Computed values

We ran DFT (r2SCAN) on Na6SiWO8 (P2, No. 3) (+1% biaxial strain in the (100) plane) and found that its CBM effective mass is 3.73 m₀.
When TiHfCN (R3m, No. 160) (+1% uniaxial strain along [11-20]) is calculated with RPBE, the calculated electronic band gap is 0.00 eV.
When rock salt lead selenide is calculated with vdW-DF-cx, the calculated minimum direct energy gap is 0.461 eV. Measurements on it find a smallest direct gap of 0.29 eV (rocksalt, 300 K).
We ran DFT (PBE) on Mg5In3 (P3m1, No. 156) (on the lattice of Cd5In3) and found that its calculated electronic band gap is 0.00 eV.
When SbGaAs2 (P-4m2, No. 115) is calculated with DFT (PBE), the density of states within about 0.2 eV of the Fermi energy is 0.470 states/eV per atom and the Fermi-surface average of vF is 4.880 10⁵ m/s.
We ran DFT (PBE) on a sheet of W3Se5S (+0.5% biaxial strain in its plane) (remark: doubtful) and found that its conduction band minimum below the vacuum level is 3.58 eV.
When LaHO2 (P2_1/m, No. 11) is calculated with PBE+D3, the hole effective mass mh* harmonically averaged over directions is 2.779 m₀.
We ran DFT (PBEsol) on HfVSe4 (P2/m) (+1.5% biaxial strain in the (100) plane) and found that its maximum spin magnetic moment on a single atom is 1.588 Bohr magnetons.
When Fe3TeO6 (R3, No. 146) is calculated with PET-OMat-S (machine-learned potential), the VRH shear modulus G is 49.88 GPa, the polycrystalline Young's modulus (Hill) is 131.3 GPa, the stiffness matrix element C11 is 215.2 GPa, the stiffness matrix element C12 is 110.3 GPa, the stiffness matrix element C13 is 71.55 GPa and the stiffness matrix element C33 is 159.3 GPa.
When lithium indium oxide (I4_1/amd, No. 141) (+3.6% biaxial strain in the (001) plane, other dimensions held) is calculated with SCAN, the calculated minimum direct energy gap is 2.733 eV.
When a sheet of CdZnCl4 (on the lattice of MgZnCl4) is calculated with DFT (PBE), the calculated minimum direct energy gap is 4.319 eV.
When InB2N3 (Fmm2) is calculated with r2SCAN+rVV10, the CBM effective mass is 0.42 m₀.
We ran DFT (LDA) on ordered Ba0.5Sr0.5ZrO3 (Pmm2, No. 25) (-1.5% uniaxial strain along [001]) (remark: doubtful) and found that its hole effective mass mh* harmonically averaged over directions is 1.232 m₀.
We ran hybrid DFT (HSE06) on ordered Hf0.5Zr0.5O2 (Cmmm, No. 65) (+1.5% biaxial strain in the (001) plane) and found that its calculated electronic band gap is 5.09 eV.
When In2AlAsSb2 (F222) (+3% biaxial strain in the (001) plane, other dimensions held) is calculated with DFT (PBEsol), the ⟨dNN⟩ is 2.852 Å, the min. Al–1NN distance is 2.842 Å and the longest Al bond length in the first coordination shell is 3.171 Å.
When In2AlAs2Sb (Imm2, No. 44) (+2.4% uniaxial strain along [001]) is calculated with DFT (r2SCAN), the calculated minimum direct energy gap is 0.277 eV.
When MoAg (R-3m, No. 166) is calculated with DFT (r2SCAN), the density of states within about 0.2 eV of the Fermi energy is 0.711 states/eV per atom and the ΔE relative to P21/m is 130.6 meV atom⁻¹.
We ran DFT (LDA) on ilmenite-type MgGeO3 (R-3) (-0.75% uniaxial strain along [11-20]) and found that its CBM effective mass is 0.36 m₀.
When alpha-AuO2F6 (-3% uniaxial strain along [100]) is calculated with r2SCAN+D3(BJ) (remark: doubtful: the average over energy may be far from the value at the Fermi level itself, and can even change the other way), the density of states within about 0.2 eV of the Fermi energy is 0.666 states/eV per atom.
When zirconium disulfide (P-3m1, No. 164) (-1% biaxial strain in the (0001) plane) is calculated with DFT (LDA), the calculated minimum direct energy gap is 1.325 eV.
When PbNbO3 (Pm-3m, No. 221) is calculated with DFT (r2SCAN), the density of states within about 0.2 eV of the Fermi energy is 0.389 states/eV per atom.
We ran DFT (r2SCAN) on lithium ditungstate (P-1, No. 2) (-1% biaxial strain in the (001) plane) (remark: doubtful) and found that its hole effective mass mh* harmonically averaged over directions is 5.325 m₀.
When Sr2ZrRuO6 (C2/m, No. 12) (-0.75% uniaxial strain along [100]) is calculated with DFT (PBE), the total magnetic moment per atom is 0.20 μB/atom.
We ran DFT (r2SCAN) on hexagonal InGaO3 and found that its CBM effective mass is 0.22 m₀.